First-principles data

Within r2SCAN, NiV9O15 (nickel vanadium oxide) (space group No. 2) is found to have a formation energy of -2.54 eV/atom.
Within r2SCAN, Chevrel phase LiMo6Se8 (space group No. 148) is found to have a formation energy of -0.69 eV/atom.
Within r2SCAN, the Nb-Al compound Nb3Al2 (space group No. 139) is found to have a formation energy of -0.22 eV/atom.
the Cu-Au-Sn compound CuAuSn (space group No. 139) was studied in r²SCAN+rVV10, where its formation energy equals -0.08 eV/atom.